Computed values

| compound | symmetry | system | functional | remark | result |
|---|---|---|---|---|---|
| Bi4Sb2Te9 | - | nanosheet, +0.5% in-plane biaxial strain | PBEsol | - | strain energy E_s 0.355 meV atom⁻¹; average in-plane stress (tensile positive) 0.356 N/m |
| triclinic NaMnO2 (sodium manganese(III) oxide) | No. 2 | uniaxial [001] strain of +1% | r²SCAN | - | net spin moment 0.00 μ_B/atom |
| YInSi2O7 | C2 | - | PBE | - | mean atomic volume 12.8 Å³/atom |
| RhCuAl4 | I422 | +1% uniaxial strain along [001] | PBEsol | - | strain averaged over the two transverse directions -0.268 % |
| L12 GeNi3 | No. 221 | - | PBEsol | - | mean atomic volume 10.9 Å³/atom |
| monoclinic F6LaSc | No. 10 | - | PBE | without LO-TO splitting | highest phonon wavenumber at q = 0 (without LO–TO splitting) 468 cm-1 |
| cubic ordered Y2Mg0.5Zn0.5S4 | No. 216 | at p = 0.5 GPa | AM05 | - | mean atomic volume 23.8 Å³/atom |
| Ge2ZrTiO6 | P4/mmm | - | PBE | - | average electron effective mass 0.27 mₑ |
| cubic HfPd5 | No. 216 | at p = 10 GPa | PBE | - | mean atomic volume 15.6 Å³/atom |
| rhombohedral BaCo2Cr2O8 | No. 148 | - | PBE+U | - | E_f -1.94 eV per atom |
| BrCsI2Sn perovskite | No. 123 | under biaxial strain of +0.75% in the (001) plane | PBEsol | - | strain energy E_s 0.704 meV atom⁻¹; mean in-plane stress (negative in compression) 0.354 GPa |
| hexagonal GdZn2 | No. 191 | at p = 3 GPa | PBE | doubtful | near-Fermi-level density of states (DOS, window half-width ≈ 0.2 eV) 0.651 states/eV per atom |
| monoclinic ordered ScTaAl1.5Ga0.5Si2 | No. 5 | under biaxial strain of -2% in the (001) plane | PBE | - | mean atomic volume 16.1 Å³/atom |
| trigonal GaGe2SbTe5 | No. 156 | - | PBE | - | near-Fermi-level density of states (DOS, window half-width ≈ 0.2 eV) 0.273 states/eV per atom |
| trigonal CN3Nb4 | No. 156 | P3m1 configuration, 25% heteroatomic pairs | r²SCAN | - | mass per unit volume 7.990 g/cm^3; mean distance to the closest neighbouring atom 2.197 Å; lattice constant a 3.117 Å; unit-cell parameter c 21.03 Å |
| trigonal ReSe4Sn | No. 164 | - | rev-vdW-DF2 | - | mean atomic volume 23.2 Å³/atom |